Compound & Symmetry & System & Functional & Remark & Result \\
\hline
Bi2Ag2RbNa2K & No. 6 & - & GGA-PBEsol & - & polycrystalline shear wave velocity 1.163 km/s; Debye characteristic temperature from elastic data 122.3 K \\
vacancy-ordered double perovskite Cs2TeBr6 & Fm-3m & - & GGA-PBEsol & - & me* 0.39 m₀ \\
ZrHf2S4Se2 & No. 156 & - & r2SCAN+D3(BJ) & - & formation energy from the elements -1.78 eV per atom \\
Mo4TaHf & No. 65 & - & r²SCAN & - & ρ_calc 12.28 g/cm^3; mean nearest-neighbour distance 2.743 Å; length of lattice vector a 4.522 Å; b-axis lattice constant 9.826 Å; unit-cell parameter c 4.523 Å; average of the 8 shortest interatomic distances from the Hf site 2.841 Å \\
TiKFrCl6 & No. 216 & - & GGA-PBEsol & - & G_VRH 5.63 GPa; VRH-averaged elastic modulus E 14.67 GPa; C11 18.59 GPa; C12 9.19 GPa; C44 6.36 GPa \\
Bi3Hf4Zn4Sb & No. 107 & - & GGA-PBEsol & - & density of states within about 0.4 eV of the Fermi energy 0.433 states/eV per atom; max. Γ phonon freq. (computed cell) 179.0 1/cm; mixing energy relative to ZnHfBi and ZnHfSb in the P4/nmm structure 4.878 meV/atom \\
PtIr2Sc4 & No. 166 & - & HSE & - & atomic volume 18.8 A^3/atom \\
InZn2AgO4 & No. 121 & -3% uniaxial strain along [110] & r2SCAN+D4+SOC & - & calculated bandgap 0.00 eV \\
chalcopyrite AgAlSe2 & I-42d & at 1 GPa & GGA-PBEsol & without LO-TO splitting & maximum zone-center phonon frequency (no LO-TO splitting) 359 1/cm \\
InGa4AlN6 & P3m1 & - & PET-MAD-S 1.6 (machine-learned potential) & - & formation energy from the elements -0.69 eV per atom \\
Mg2Sc3Cu & P4/mmm & - & GGA-PBEsol & - & calculated bandgap 0.00 eV \\
GaAl2BAs4 & No. 25 & - & GFN1-xTB (tight binding) & - & G_VRH 36.32 GPa; VRH-averaged elastic modulus E 94.04 GPa; max. Γ phonon freq. (computed cell) 547.4 1/cm; Hill-averaged Poisson ratio 0.295; calculated Vickers hardness (empirical relation) 5.484 GPa; longitudinal sound velocity vl (polycrystalline) 5.230 km/s \\